Computed values

## CdMg₂Te₃ (Cc, #9)
HSEsol results
magnetization M: 0.00 Bohr magnetons per atom

## Pt₅Y₃Se (P4/nmm, #129)
DFT-r2SCAN results
magnetization M: 0.00 Bohr magnetons per atom

## ordered Hg₀.₂₅Zn₀.₇₅Te (Pm, #6)
r2SCAN+rVV10 results
magnetization M: 0.00 Bohr magnetons per atom

## ThNH (R3̄m, #166)
r2SCANh results
magnetization M: 0.00 Bohr magnetons per atom

## Zn₃TeO₆ (trizinc tellurate) (R3̄, #148)
DFT-r2SCAN results
magnetization M: 0.00 Bohr magnetons per atom

## Cu₂V₂O₇ (copper(II) pyrovanadate) (Cmcm, #63)
r2SCAN+U+rVV10 results
magnetization M: 0.00 Bohr magnetons per atom

## glaserite-type V₂ScK₃O₈
DFT-r2SCAN results
magnetization M: 0.00 Bohr magnetons per atom

## W₂Ta₂O₁₁ (R3̄m, #166)
r2SCAN+rVV10 results
magnetization M: 0.00 Bohr magnetons per atom

## Pb₄Sb₅AsO₁₈Br₂ (P3, #143)
HSE06+D3 results
magnetization M: 0.00 Bohr magnetons per atom

## Ni₃GeV₄O₁₆ (P1̄, #2)
r2SCAN+U results
remark: the magnetic order is undecided
magnetization M: 0.17 Bohr magnetons per atom

## W₂ZnLa₅SrO₁₃Cl₅ (P1̄, #2)
r2SCAN+rVV10 results
magnetization M: 0.00 Bohr magnetons per atom

## SrTa2O6 (Aea2)
DFT-HSE06 results
magnetization M: 0.00 Bohr magnetons per atom